compound  space group  system  functional  remark  result
B20 CoSi  P213  vacancy of Si  DFT (PBEsol)  not checked against measurements  V$_{rel}$ -2.4 Å^3; change in total magnetic moment due to the defect 0.0 Bohr magnetons; formation energy sensitivity to equibiaxial tensile strain in the (001) plane, ∂E$_{form}$/∂ε 44 meV/%; dE_f/dε (uniaxial stress ∥ [100], tensile ε > 0) 16 meV/%
sinoite (disilicon dinitride oxide)  -  complex of an oxygen-site vacancy and a hydrogen interstitial (V$_{\mathrm{O}}$–H$_{\mathrm{i}}$), global-minimum configuration found for each charge state  DFT (r2SCAN)  not checked against measurements  relaxation volume in charge state -1 with the Fermi level at the valence band maximum -3.2 Å^3; charge-state -1 relaxation volume, Fermi level pinned to the conduction band edge -13.9 Å^3; biaxial strain coefficient of the formation energy ((001) plane, tensile strain positive) in charge state -1, Fermi energy at the valence-band maximum 118 meV/%; dE^f/dε under [100] uniaxial tension, charge state -1, E$_F$ = E$_V$ 91 meV/%
C54-titanium disilicide  -  complex of zinc at the titanium position and a titanium-site vacancy (ZnTi–VTi), in the lowest-lying minimum on its diffusion path  DFT (r2SCAN)  not checked against measurements  V$_{rel}$ -1.8 Å^3
beta-gallium(III) oxide  -  manganese interstitial (Mn$_{\mathrm{i}}$), in the lowest-lying minimum on its diffusion path  hybrid DFT (HSE06)  a rival form or path lies close; not checked against measurements  relaxation volume in charge state +3 with the Fermi level at the valence band maximum 16.8 Å^3; charge-state +3 relaxation volume, Fermi level pinned to the conduction band edge 39.1 Å^3
bixbyite In2O3  Ia-3  vacancy of In, in its lowest form at each charge  hybrid DFT (HSE06)  an unsure charge correction; not checked against measurements  relaxation volume in charge state -3 with the Fermi level at the valence band maximum 9.9 Å^3; charge-state -3 relaxation volume, Fermi level pinned to the conduction band edge -8.0 Å^3
wurtzite AlN  P63mc  Mg on Al's site next to a vacancy of Al, in its lowest form at each charge  hybrid DFT (HSE06)  the pair may not be bound; not checked against measurements  relaxation volume in charge state -2 with the Fermi level at the valence band maximum 9.8 Å^3; charge-state -2 relaxation volume, Fermi level pinned to the conduction band edge -4.2 Å^3; biaxial strain coefficient of the formation energy ((001) plane, tensile strain positive) in charge state -2, Fermi energy at the valence-band maximum -466 meV/%; strain derivative of the defect formation energy for uniaxial stress along [100] (tensile strain positive), charge state -2, E$_F$ at the VBM, minimum over defect orientations -188 meV/%; upper limit over orientations of the formation energy vs. tensile strain slope, uniaxial stress along [100], charge -2, Fermi energy at the valence band edge -154 meV/%
monoclinic zirconium dioxide  P2$_1$/c, no. 14  complex of chlorine at the oxygen position and an oxygen-site vacancy (ClO–VO), global-minimum configuration found for each charge state  hybrid DFT (HSE06)  not checked against measurements  relaxation volume in charge state +3 with the Fermi level at the valence band maximum 9.2 Å^3; charge-state +3 relaxation volume, Fermi level pinned to the conduction band edge 7.5 Å^3; biaxial strain coefficient of the formation energy ((001) plane, tensile strain positive) in charge state +3, Fermi energy at the valence-band maximum -90 meV/%; dE^f/dε under [100] uniaxial tension, charge state +3, E$_F$ = E$_V$ -10 meV/%
4H-silicon carbide  P6$_3$mc, no. 186  hafnium at the silicon position (HfSi), global-minimum configuration found for each charge state  DD-r²SCAN  not checked against measurements  Ω$_{rel}$ at q = 0 10.1 Å^3; slope of the defect formation energy versus biaxial strain in the (001) plane (tensile positive) for charge state 0 -317 meV/%; formation energy change per unit tensile strain under [100] uniaxial stress, defect charge 0 -126 meV/%
alpha-gallium(III) nitride  -  cobalt interstitial (Co$_{\mathrm{i}}$), global-minimum configuration found for each charge state  DFT (r2SCAN)  not checked against measurements  relaxation volume in charge state +2 with the Fermi level at the valence band maximum 12.0 Å^3; charge-state +2 relaxation volume, Fermi level pinned to the conduction band edge 23.4 Å^3; biaxial strain coefficient of the formation energy ((001) plane, tensile strain positive) in charge state +2, Fermi energy at the valence-band maximum -303 meV/%; dE^f/dε under [100] uniaxial tension, charge state +2, E$_F$ = E$_V$ -102 meV/%
face-centered cubic elemental silver  -  gallium on a lattice site (GaAg)  DFT (r2SCAN)  the same calculation in PBEsol missed its lab check  V$_{rel}$ -1.5 Å^3; formation energy sensitivity to equibiaxial tensile strain in the (111) plane, ∂E$_{form}$/∂ε 11 meV/%; dE_f/dε (uniaxial stress ∥ [100], tensile ε > 0) 1 meV/%
rhombohedral LaAlO3  R-3c  vacancy of Al next to a vacancy of O, in its lowest form at each charge  DD-r²SCAN  rough, as the host's stress is far from linear; not checked against measurements  relaxation volume in charge state -2 with the Fermi level at the valence band maximum 4.8 Å^3; charge-state -2 relaxation volume, Fermi level pinned to the conduction band edge 7.4 Å^3
L12 scandium trialuminide  -  iridium at the scandium position (IrSc)  DFT (PBEsol)  not checked against measurements  V$_{rel}$ -2.4 Å^3; (dE_f/dε_∥)_min over orientations, (001) biaxial strain, tension positive -6 meV/%; (dE_f/dε_∥)_max over orientations, (001) biaxial strain, tension positive 76 meV/%; rate of change of the formation energy with uniaxial-stress tensile strain along [100], lowest value over orientations -36 meV/%; highest slope of formation energy vs. tensile strain among defect orientations, uniaxial stress along [100] 31 meV/%
monoclinic InGaZnO$_4$ (IGZO)  P2/m, no. 10  complex of tungsten at the indium position and a zinc-site vacancy (WIn–VZn), cation-ordered supercell, global-minimum configuration found per charge state  DD-r²SCAN  not checked against measurements  Ω$_{rel}$ at q = 0 -3.9 Å^3
monoclinic HfO2  P21/c  F on O's site next to a vacancy of O, in the lowest form on its migration path  hybrid DFT (HSE06)  a rival form or path lies close; not checked against measurements  relaxation volume in charge state +1 with the Fermi level at the valence band maximum -1.2 Å^3; charge-state +1 relaxation volume, Fermi level pinned to the conduction band edge -1.1 Å^3
HfZrO4  Pc  Mg on Hf's site next to N on O's site, an ordered alloy, in its lowest form at each charge  DFT (r2SCAN)  not checked against measurements  relaxation volume in charge state +2 with the Fermi level at the valence band maximum 3.6 Å^3; charge-state +2 relaxation volume, Fermi level pinned to the conduction band edge 7.8 Å^3
hcp cobalt  -  magnesium on a lattice site (MgCo)  DFT (PBEsol)  the same calculation in RPBE missed its lab check  V$_{rel}$ 4.5 Å^3; formation energy sensitivity to equibiaxial tensile strain in the (001) plane, ∂E$_{form}$/∂ε -86 meV/%; dE_f/dε (uniaxial stress ∥ [100], tensile ε > 0) -25 meV/%
cuprite copper(I) oxide  -  complex of chlorine at the oxygen position and a hydrogen interstitial (Cl$_{\mathrm{O}}$–H$_{\mathrm{i}}$), global-minimum configuration found for each charge state  DFT (r2SCAN)  not checked against measurements  Ω$_{rel}$ at q = 0 5.1 Å^3; biaxial strain coefficient of the defect formation energy ((001) plane, tensile positive), lowest value over all orientations, charge state 0 -24 meV/%; biaxial strain coefficient of the defect formation energy ((001) plane, tensile positive), highest value over all orientations, charge state 0 3 meV/%; lowest slope of formation energy vs. tensile strain among defect orientations, uniaxial stress along [110], charge 0 -45 meV/%; strain derivative of the defect formation energy for uniaxial stress along [110] (tensile strain positive), charge state 0, maximum over defect orientations 41 meV/%
V  Im-3m  interstitial H, most stable site, H next to 4 V  DFT (r2SCAN)  run without spin, though r2SCAN would give the crystal moments; rough, from a coarse k-mesh  V$_{rel}$ 2.6 Å^3
cubic yttria  -  aluminum at the yttrium position (AlY), global-minimum configuration found for each charge state  DFT (r2SCAN)  not checked against measurements  relaxation volume in charge state -1 with the Fermi level at the valence band maximum -9.9 Å^3; charge-state -1 relaxation volume, Fermi level pinned to the conduction band edge -14.2 Å^3
rock-salt TiC  Fm-3m  Hf on Ti's site  RPBE  not checked against measurements  V$_{rel}$ 5.4 Å^3; formation energy sensitivity to equibiaxial tensile strain in the (001) plane, ∂E$_{form}$/∂ε -121 meV/%; dE_f/dε (uniaxial stress ∥ [100], tensile ε > 0) -48 meV/%
hcp ruthenium metal  -  zinc on a lattice site (ZnRu)  DFT (PBEsol)  this method missed its lab check  V$_{rel}$ 0.2 Å^3; formation energy sensitivity to equibiaxial tensile strain in the (001) plane, ∂E$_{form}$/∂ε 18 meV/%; dE_f/dε (uniaxial stress ∥ [100], tensile ε > 0) 7 meV/%
PtAl2  Fm-3m  interstitial Cl, another low site, Cl takes a site of Al and pushes that atom out, Cl next to 4 Pt and 4 Al, host Al displaced off the lattice sites, 0.41 Å from the nearest ideal Al site  DFT (r2SCAN)  rough, from a coarse k-mesh  V$_{rel}$ 14.0 Å^3
TiAl3  I4/mmm  H migration by the interstitial mechanism, at the highest saddle for diffusion in three dimensions, H next to 3 Al  DFT (r2SCAN)  rough, from a coarse k-mesh  V$_{rel}$ 2.7 Å^3
Al3Hf  I4/mmm  Al vacancy, the 4d Al site, D022 structure  DFT (r2SCAN)  -  Ω$_{rel}$ (supercell size: 256 sites) -0.9 Å^3; minimum distance between the vacant lattice site and Al 2.81 Å